Computed values

Task: estimate the HSE06@PBE result for a sheet of HfS2.
Answer: ionization potential (IP) 6.85 eV

Task: estimate the WC result for a sheet of GaTe.
Answer: ionization potential (IP) 5.27 eV

Task: estimate the hybrid DFT (HSE06) result for a sheet of GeSSe (using the SnSSe cell parameters).
Answer: ionization potential (IP) 6.75 eV

Q: What does DFT-PBEsol give for a sheet of BiPS3?
A: The ionization potential (IP) is 5.75 eV.

Q: What does hybrid DFT (HSE06) give for a sheet of GeBi2Te4 (remark: doubtful)?
A: The ionization potential (IP) is 5.55 eV.

Q: What does HSEsol give for a sheet of HfZrSe4 (-2.4% in-plane uniaxial strain perpendicular to the shortest lattice vector)?
A: The ionization potential (IP) is 5.80 eV.

Task: estimate the r2SCAN+rVV10 result for a sheet of Sn3V2O8 (+1.2% biaxial strain in its plane).
Answer: ionization potential (IP) 5.91 eV

Task: estimate the optB88-vdW result for a sheet of ZrSSe (+3% biaxial strain in its plane) (remark: doubtful).
Answer: ionization potential (IP) 6.24 eV

Q: What does DFT-PBEsol give for a sheet of GeSe (under an in-plane biaxial strain of +1.5%)?
A: The ionization potential (IP) is 4.55 eV.

Q: What does DFT-PBE give for a sheet of In6TeS5 (+1.5% uniaxial strain along a shortest lattice vector, other dimensions held) (remark: doubtful)?
A: The ionization potential (IP) is 6.25 eV.

Q: What does MS2 give for a sheet of CdH2O2?
A: The ionization potential (IP) is 4.55 eV.

Q: What does hybrid DFT (HSE06) give for a sheet of CdZnCl4 (using the MgZnCl4 cell parameters)?
A: The ionization potential (IP) is 8.55 eV.

Q: What does DFT-PBEsol give for a sheet of MoS2?
A: The ionization potential (IP) is 5.96 eV.

Q: What does DFT-PBE give for a sheet of SnS2?
A: The ionization potential (IP) is 6.82 eV.

Q: What does PBE+D3(BJ) give for a sheet of MgZnPI (remark: doubtful)?
A: The ionization potential (IP) is 3.29 eV.

Task: estimate the HSE06@PBE result for a sheet of Ge2SSe.
Answer: ionization potential (IP) 4.54 eV

Q: What does DFT-PBE give for a sheet of BiSbSe2Te?
A: The ionization potential (IP) is 5.66 eV.

Task: estimate the DFT-PBEsol result for a sheet of W2Se3Te (+1.5% uniaxial strain in its plane, at right angles to a shortest lattice vector) (remark: doubtful).
Answer: ionization potential (IP) 5.25 eV

Task: estimate the DFT-PBEsol result for a sheet of ScSb3Te6 (remark: doubtful).
Answer: ionization potential (IP) 5.18 eV

Q: What does DFT (LDA) give for a sheet of SnGeS2 (+0.75% uniaxial strain in its plane, at right angles to a shortest lattice vector)?
A: The ionization potential (IP) is 5.12 eV.

Q: What does DFT-PBEsol give for a sheet of Sc2Se3?
A: The ionization potential (IP) is 5.78 eV.

Q: What does revPBE give for a sheet of CoBr2 (+1.6% uniaxial strain along the shortest lattice vector)?
A: The ionization potential (IP) is 5.71 eV.

Task: estimate the DFT (r2SCAN) result for a sheet of PtSe2 (using the HfSe2 cell parameters).
Answer: ionization potential (IP) 6.00 eV

Task: estimate the hybrid DFT (HSE06) result for a sheet of MnBiSbTe4.
Answer: ionization potential (IP) 4.88 eV

Task: estimate the DFT (LDA) result for a sheet of Mo2Te3S (under an in-plane biaxial strain of +2.4%) (remark: doubtful).
Answer: ionization potential (IP) 4.98 eV

Task: estimate the DFT (r2SCAN) result for a sheet of MoSSe (remark: doubtful).
Answer: ionization potential (IP) 5.46 eV

Q: What does DFT-PBEsol give for a sheet of Pt3TeSSe4 (+0.8% uniaxial strain along the shortest lattice vector) (remark: doubtful)?
A: The ionization potential (IP) is 5.73 eV.

Q: What does PBE+D3(BJ) give for a sheet of Sb2Te3?
A: The ionization potential (IP) is 5.00 eV.

Task: estimate the r2SCAN+rVV10 result for a sheet of WTeSe.
Answer: ionization potential (IP) 5.04 eV

Task: estimate the HSE06@PBE result for a sheet of GeTe.
Answer: ionization potential (IP) 4.10 eV

Q: What does DFT-PBE give for a sheet of Ga3Se2S (under an in-plane biaxial strain of +3%)?
A: The ionization potential (IP) is 5.84 eV.

Task: estimate the LDA+SOC result for a sheet of WMoS4 (under an in-plane biaxial strain of -1.5%).
Answer: ionization potential (IP) 5.86 eV